Q: What does r2SCAN give for InRh$_{3}$Y$_{4}$ in No. 123?
A: The mean Bader charge (Y) is 1.59 e, the mean Bader charge (Rh) is -1.76 e and the mean Bader charge (In) is -1.09 e.

Task: estimate the r2SCAN result for CeLa$_{2}$Si$_{2}$ in No. 127.
Answer: mean Bader charge (La) 1.16 e, mean Bader charge (Ce) 0.74 e and mean Bader charge (Si) -1.53 e

Q: What does r2SCAN+U give for CdK$_{4}$Np$_{3}$O$_{12}$ in No. 229?
A: The mean Bader charge (K) is 0.86 e, the mean Bader charge (Cd) is 1.40 e, the mean Bader charge (Np) is 2.83 e and the mean Bader charge (O) is -1.11 e.

Q: What does r2SCAN give for Pd8Cu2Sb in C2/m?
A: The mean Bader charge (Pd) is -0.16 e, the mean Bader charge (Cu) is 0.27 e and the mean Bader charge (Sb) is 0.73 e.